Simulation summary

When CrFeGa$_{2}$ (P4/mmm) (+1.6% uniaxial strain along [110]) is calculated with PBE, the mean atomic volume is 13.5 A^3/atom.
When Hf$_{2}$NbTi$_{5}$Si$_{8}$ (Pmm2) (-1.2% biaxial strain in the (010) plane) is calculated with r2SCAN, the mean atomic volume is 15.4 A^3/atom.
We ran PBE on La$_{3}$Fe$_{2}$Ga$_{7}$ (Cmmm) and found that its mean atomic volume is 21.2 A^3/atom.
When CuAsO$_{2}$ (P2$_{1}$/m) (at 4 GPa) is calculated with PET-OMAD-S (machine-learned potential), the mean atomic volume is 11.7 A^3/atom.